* sapphire (Al<sub>2</sub>O<sub>3</sub>), point defect N<sub>i</sub>, charge +1, spin 1, about C1 symmetry, nucleus: Al with 5 O at 1.78 to 2.00 Å and 1 N at 1.90 Å, 1.9 Å from the atom with the most spin: HSE06 hybrid DFT (remark: a lower, rearranged state exists; the ground state is unsure; the isotropic part lacks core polarization) isotropic ²⁷Al hyperfine coupling a 23.4 MHz, axial ²⁷Al hyperfine coupling b (A∥ = a + 2b) 5.02 MHz
* wurtzite AlN, Vac<sub>Al</sub>–Vac<sub>N</sub> pair, charge +1, spin 1/2, about C1 symmetry, nucleus: Al with 4 N at 1.88 to 1.90 Å, 4.62 Å from the atom with the most spin: r²SCAN on HSE06 geometries (remark: the isotropic part lacks core polarization) isotropic ²⁷Al hyperfine coupling a 5.97 MHz, axial ²⁷Al hyperfine coupling b (A∥ = a + 2b) 1.08 MHz